Simulation summary

crystal; case; functional; remark; reaction enthalpy at 298 K [eV]
the reaction TiBr4(g) + 13 AlH(CH3)2(g) → Al3Ti(s) + 6 Al(CH3)3(g) + 4 Al(CH3)2Br(g) + 13/2 H2(g); -; ωB97M-V with measured sublimation enthalpies and rev-vdW-DF2's formation energy of the solid; this method missed its lab check; -8.17
reaction MoO2(acac)2(g) + 3 H2O(g) → Mo(s) + 1/2 C2H4(g) + 9 HCHO(g); acac: acetylacetonate; ωB97M(2) with measured sublimation enthalpies; the same calculation in ωB97M-V missed its lab check; 10.64
RuCl₄(g) + 2/3 Al(CH₃)₃(g) → Ru(s) + 2/3 AlCl₃(g) + 2 CH₃Cl(g); -; ωB97M(2) with measured sublimation enthalpies; the same calculation in ωB97M-V missed its lab check; -4.05
deposition of solid Rh from Rh(CH₂CHCH₂)₃ vapor and 29/3 equiv of O₂ gas with release of 9 CO₂, 37/6 H₂ and 4/3 H₂O as gases; -; ωB97M-V with measured sublimation enthalpies; this method missed its lab check; -41.99
reaction Nb(N(CH3)2)5(g) + 15/2 SiH2I2(g) → NbSi2(s) + 2 SiI4(g) + 7/2 SiI2(g) + 5 HCN(g) + 10 H2(g) + 5 CH4(g); -; ωB97M-V with measured sublimation enthalpies and rev-vdW-DF2's formation energy of the solid; this method missed its lab check; 7.44
reaction Ni(CH2CHCH2)Cp(g) + 6 SiH2Cl2(g) → NiSi2(s) + CpH(g) + 4 SiHCl3(g) + CH3CHCH2(g) + 3 H2(g); -; CCSD(T) with measured sublimation enthalpies and rev-vdW-DF2's formation energy of the solid; -; -2.25
reaction Mo(N(CH3)2)4(g) + Si2H6(g) → MoSi2(s) + 4 CH3NCH2(g) + 5 H2(g); -; ωB97M(2) with measured sublimation enthalpies and rev-vdW-DF2's formation energy of the solid; the same calculation in ωB97M-V missed its lab check; 0.33
reaction Ir(CH2CHCH2)3(g) → Ir(s) + 3/2 CH3CHCH2(g) + 3/2 CH2CCH2(g); -; CCSD(T) with measured sublimation enthalpies; -; 0.89
the reaction IrH(PF3)4(g) + 5 AlH3(N(CH3)3)(g) → IrAl(s) + 4 AlF3(g) + 5 N(CH3)3(g) + 2 H2(g) + 4 PH3(g); -; CCSD(T) with measured sublimation enthalpies and rev-vdW-DF2's formation energy of the solid; -; -9.10
reaction 3 Rh(acac)(CO)2(g) + 8 SiH3Cl(g) → Rh3Si4(s) + 3 CH3CCH(g) + 4 SiCl2(g) + 3 CH2CO(g) + 6 CO(g) + 21/2 H2(g) + 3 H2O(g); acac: acetylacetonate; ωB97M(2) with measured sublimation enthalpies and rev-vdW-DF2's formation energy of the solid; the same calculation in ωB97M-V missed its lab check; 10.87
the reaction Ti(CH3)Cl3(g) + 2 SiCl4(g) + 6 H2(g) → TiSi2(s) + CH4(g) + 11 HCl(g); -; CCSD(T) with measured sublimation enthalpies and rev-vdW-DF2's formation energy of the solid; -; 6.60
reaction Ni(iPr-dad)2(g) + 1/2 Si2H6(g) → NiSi(s) + 10/3 CH3CHCH2(g) + 2 CH3CN(g) + 2 HCN(g) + 7/2 H2(g); iPr-dad: 1,4-diisopropyl-1,4-diazabutadiene; ωB97M(2) with measured sublimation enthalpies and rev-vdW-DF2's formation energy of the solid; the same calculation in ωB97M-V missed its lab check; 3.86